DFT results

We ran PBEsol on DyZnSi (space group P-6m2) and found that its mass density is 7.377 g/cm^3, its avg. NN distance rNN is 2.600 Å, its length of lattice vector a is 4.079 Å, its unit cell dimension c is 3.999 Å and its average nearest-neighbor distance at the 12-coordinate Dy site is 3.089 Å.